{"compound": "the reaction Si3H8* → SiH3SiH2SiH2* + H* on Si-terminated TaSi2(10-12) precovered with 3.9 N(CH3)2 per nm²", "system": "1.53 nm² cell", "method": "rev-vdW-DF2", "remark": "this method missed its lab check on clean surfaces' barriers; an adsorbed state may be short-lived; it may split as it lands; the surface itself rearranges; the layer rearranges into a higher form than its reference, and a lower one may exist", "transition-state energy relative to the adsorbed reactant [eV]": 0.44}
{"compound": "Rh(acac)(CO)2_ad → Rh(CH3C(O)CHC(CH2)O)(CO)2_ad + H_ad on rhodium (211) bearing 7.3 preadsorbed CO per nm²", "system": "1.78 nm² cell, acac: acetylacetonate", "method": "rev-vdW-DF2", "remark": "this method missed its lab check on clean surfaces' barriers; the barrier may be too high, as the path starts above the reactants' lowest state", "transition-state energy relative to the adsorbed reactant [eV]": 0.55, "transition-state level on the energy profile, with the gas-phase reactant as zero [eV]": -1.80}
{"compound": "reaction MoH2Cp2* → MoH2(cyclo[CCHCHCHCH])(Cp)* + H* on Mo(321)", "method": "r2SCAN+rVV10//rev-vdW-DF2", "remark": "the same calculation in rev-vdW-DF2 missed its lab check; an adsorbate's ring lies on the surface, and has nearly left its metal; it probably has a faster way to split", "transition-state energy relative to the adsorbed reactant [eV]": 0.44}
{"compound": "CH3C(CH2)NH2(a) → CH3C(CH)NH2(a) + H(a) on the Pt(111) facet", "method": "rev-vdW-DF2", "remark": "this method missed its lab check", "transition-state energy relative to the adsorbed reactant [eV]": 0.90, "transition-state level on the energy profile, with the gas-phase reactant as zero [eV]": -1.16}
{"compound": "reaction SiHCl3* → SiCl3* + H* on Si-terminated MnP-type RhSi(011) (axes b < a < c) precovered with 3.8 PF3 per nm²", "system": "1.58 nm² surface supercell", "method": "optB88-vdW//rev-vdW-DF2", "remark": "the same calculation in rev-vdW-DF2 missed its lab check on clean surfaces' barriers", "transition-state energy relative to the adsorbed reactant [eV]": 0.40, "transition-state level on the energy profile, with the gas-phase reactant as zero [eV]": -0.17}
{"compound": "dissociation of adsorbed SiH2I2 into adsorbed SiHI2 and H on the Si-terminated C54-TiSi2(111) surface precovered with 10.3 CH3/nm²", "system": "1.36 nm² surface supercell", "method": "r2SCAN+rVV10//rev-vdW-DF2", "remark": "the same calculation in rev-vdW-DF2 missed its lab check on clean surfaces' barriers; the surface itself rearranges; the layer rearranges into a lower form than its reference; the layer has a lower arrangement that the search missed; counts from the reactant's rearranged layer; may include a further rebuilding of the surface; the barrier may be too low, as DFT didn't follow the whole path", "transition-state energy relative to the adsorbed reactant [eV]": 1.49}
{"compound": "reaction Ti(N(CH3)2)2Cl2* → Ti(N(CH3)2)2Cl* + Cl* on Al-terminated γ-TiAl(110) precovered with 17.5 Al per nm²", "system": "1.37 nm² surface supercell", "method": "RPBE//rev-vdW-DF2", "remark": "the reactant is unbound in this method, so this means little", "transition-state energy relative to the adsorbed reactant [eV]": 0.12}
{"compound": "reaction Ni(acac)2* → Ni(acac)* + acac* on Ni/Si-terminated NiSi(111) precovered with 2.6 N(CH3)2 per nm²", "system": "1.54 nm² cell, acac: acetylacetonate", "method": "r2SCAN+rVV10//rev-vdW-DF2", "remark": "the same calculation in rev-vdW-DF2 missed its lab check on clean surfaces' barriers; the layer rearranges into a higher form than its reference, and a lower one may exist; an adsorbed state may be short-lived; a lower path may have been missed; DFT didn't follow the whole path; the top lies below the separated reactants or products", "transition-state energy relative to the adsorbed reactant [eV]": -0.11}
{"compound": "the reaction chd* → cyclo[CH2CHCHCHCHCH]* + H* on Ir(111) precovered with 1.9 (Cp) per nm²", "system": "1.61 nm² cell, chd: 1,3-cyclohexadiene", "method": "r2SCAN+rVV10//rev-vdW-DF2", "remark": "the same calculation in rev-vdW-DF2 missed its lab check on clean surfaces' barriers; the layer has a lower arrangement that the search missed", "transition-state energy relative to the adsorbed reactant [eV]": 0.56}
{"compound": "reaction cyclo[CCCHCHCH]* → CCHCHCHC* on Al-terminated D023-ZrAl3(110)", "method": "optB88-vdW//rev-vdW-DF2", "remark": "the same calculation in rev-vdW-DF2 missed its lab check", "transition-state energy relative to the adsorbed reactant [eV]": 0.91}
{"compound": "the reaction HI* → H* + I* on Ru(0001) precovered with 2.5 acac per nm²", "system": "1.59 nm² cell, acac: acetylacetonate", "method": "rev-vdW-DF2", "remark": "this method missed its lab check on clean surfaces' barriers; an adsorbed state may be short-lived; only a state on top of the layer, and a chemisorbed one may have been missed; the layer rearranges into a higher form than its reference, and a lower one may exist; a lower path, on which other bonds change too, may exist; the saddle is mainly another motion than the bond's breaking", "transition-state energy relative to the adsorbed reactant [eV]": 0.48}
{"compound": "reaction AlI* → Al* + I* on Al/Cu-terminated η2-CuAl(001) (axes b < c < a)", "method": "RPBE//rev-vdW-DF2", "transition-state energy relative to the adsorbed reactant [eV]": 0.18, "transition-state level on the energy profile, with the gas-phase reactant as zero [eV]": -1.40}
{"compound": "reaction Co(iPr-dad)2* → Co(CH3CH(CH3)NCHCNCH(CH3)CH3)(iPr-dad)* + H* on Co/Si-terminated CoSi2(110)", "system": "iPr-dad: 1,4-diisopropyl-1,4-diazabutadiene", "method": "rev-vdW-DF2", "remark": "this method missed its lab check", "transition-state energy relative to the adsorbed reactant [eV]": 0.66, "transition-state level on the energy profile, with the gas-phase reactant as zero [eV]": -0.99}
{"compound": "the reaction Al(N(CH3)2)2F* → Al(N(CH3)2)F* + N(CH3)2* on Al/Ru-terminated RuAl(110)", "method": "optB88-vdW//rev-vdW-DF2", "remark": "the same calculation in rev-vdW-DF2 missed its lab check", "transition-state energy relative to the adsorbed reactant [eV]": 0.59, "transition-state level on the energy profile, with the gas-phase reactant as zero [eV]": -2.30}
{"compound": "reaction Ni(CH2CHCH2)(Cp)* → Ni(CH2CHCH2)* + (Cp)* on Ni-terminated δ-Ni2Si(100) (axes b < a < c) precovered with 13.4 Si per nm²", "system": "1.05 nm² surface supercell", "method": "optB88-vdW//rev-vdW-DF2", "remark": "the same calculation in rev-vdW-DF2 missed its lab check on clean surfaces' barriers; the surface itself rearranges; DFT didn't follow the whole path", "transition-state energy relative to the adsorbed reactant [eV]": 0.51}
{"compound": "surface reaction Al(CH3)ClI* → AlClI* + CH3* on θ-phase CuAl2(101) (Al/Cu termination)", "method": "r2SCAN+rVV10//rev-vdW-DF2", "remark": "the same calculation in rev-vdW-DF2 missed its lab check", "transition-state energy relative to the adsorbed reactant [eV]": 0.63, "transition-state level on the energy profile, with the gas-phase reactant as zero [eV]": -1.19}
{"compound": "the reaction HfCp(NH)Cl2* → HfCpNCl2* + H* on Hf/N-terminated HfN(100)", "method": "r2SCAN+rVV10//rev-vdW-DF2", "remark": "the same calculation in rev-vdW-DF2 missed its lab check; the barrier may be too low, as DFT didn't follow the whole path", "transition-state energy relative to the adsorbed reactant [eV]": 1.46}
{"compound": "the reaction AlH(CH3)2* → Al(CH3)2* + H* on Al/Ni-terminated NiAl(110) precovered with 3.2 CH2CHCH2 per nm²", "system": "0.94 nm² cell", "method": "rev-vdW-DF2", "remark": "this method missed its lab check on clean surfaces' barriers", "transition-state energy relative to the adsorbed reactant [eV]": 0.28, "transition-state level on the energy profile, with the gas-phase reactant as zero [eV]": -1.46, "ETS(covered) − ETS(clean), both relative to the gas phase [eV]": 0.26}
{"compound": "MoO2Cl2(ads) → MoO2Cl(ads) + Cl(ads) on Si-terminated Mo3Si(110), CH3-precovered at 7.4 nm⁻²", "system": "1.35 nm² surface supercell", "method": "rev-vdW-DF2", "remark": "this method missed its lab check on clean surfaces' barriers; the surface itself rearranges; the layer rearranges into a higher form than its reference, and a lower one may exist; the layer has a lower arrangement that the search missed; the saddle has no imaginary mode on a rigid slab", "transition-state energy relative to the adsorbed reactant [eV]": 0.78}
{"compound": "the reaction Al(CH3)2Cl* → Al(CH3)2* + Cl* on Al/Sc-terminated Al3Sc(111) precovered with 5.2 I per nm²", "system": "1.16 nm² cell", "method": "r2SCAN+rVV10//rev-vdW-DF2", "remark": "the same calculation in rev-vdW-DF2 missed its lab check on clean surfaces' barriers; the layer rearranges into a higher form than its reference, and a lower one may exist; the saddle has no imaginary mode on a rigid slab", "transition-state energy relative to the adsorbed reactant [eV]": 0.47}
{"compound": "dissociation step *CH3OH → *CH3 + *OH on the (0001) facet of Ti5Si3 terminated by both Si and Ti", "method": "RPBE//rev-vdW-DF2", "remark": "the program warned about an electronic state", "transition-state energy relative to the adsorbed reactant [eV]": 1.00, "transition-state level on the energy profile, with the gas-phase reactant as zero [eV]": 0.48}
{"compound": "SiBrCl* → SiCl* + Br* on Si-terminated ZrSi2(021) (c < a < b)", "method": "optB88-vdW//rev-vdW-DF2", "remark": "the same calculation in rev-vdW-DF2 missed its lab check", "transition-state energy relative to the adsorbed reactant [eV]": 0.28}
{"compound": "CHOH(ads) → COH(ads) + H(ads) on Al-terminated Ni2Al3(10-11)", "method": "rev-vdW-DF2", "remark": "this method missed its lab check", "transition-state energy relative to the adsorbed reactant [eV]": 1.50}
{"compound": "reaction Sc(Me-amd)3* → Sc(Me-amd)2* + Me-amd* on Sc/Si-terminated ScSi(010) (axes c < a < b)", "system": "Me-amd: N,N'-dimethylacetamidinate", "method": "rev-vdW-DF2", "remark": "this method missed its lab check; DFT didn't follow the whole path", "transition-state energy relative to the adsorbed reactant [eV]": 0.88, "transition-state level on the energy profile, with the gas-phase reactant as zero [eV]": -3.17}